HSE predicts that monoclinic Pb$_{3}$CdSe$_{2}$STe (No. 8) has a CBM effective mass of 0.26 mₑ.
GGA-PBEsol gives rhombohedral ZnRhSr$_{2}$ (No. 160) an elastic stiffness constant C$_{33}$ of 26.75 GPa, an elastic stiffness constant C$_{44}$ of 5.13 GPa, an intraband plasma frequency ω$_{p}$ (isotropic average) of 3.842 eV, an in-plane Drude plasma frequency of 3.912 eV, a ħω_p,c of 3.700 eV and a (ρλ)_avg over directions of 16.51 10⁻¹⁶ Ω m².
r²SCAN predicts that tetragonal ordered Mg$_{0.5}$Zn$_{0.25}$Cd$_{0.25}$S (No. 82) has an average volume per atom of 22.5 Å³ per atom.
HSE12s gives monoclinic Fe$_{2}$Ca$_{2}$Ge$_{2}$C (No. 12) an average volume per atom of 16.3 Å³ per atom.